{"formula": "sulvanite copper tantalum telluride", "xc": "DFT-HSE06", "magnetic moment per atom [Bohr magnetons per atom]": 0.00}
{"formula": "Zr8N5 (100)", "sg": "P-4m2, no. 115", "xc": "DFT-r2SCAN", "surface energy σ [J/m2]": 1.66}
{"formula": "Ac2GaN3", "sg": "Pnma, no. 62", "xc": "r2SCAN+rVV10", "mass per unit volume [g/cc]": 9.37, "signed distance to the hull of all other phases (positive above) [meV atom⁻¹]": 42, "energy of cohesion [eV/atom]": 5.36}
{"formula": "KSrSc2Zn8", "sg": "P6/mmm, no. 191", "xc": "r2SCAN+rVV10", "compression modulus [GPa]": 47}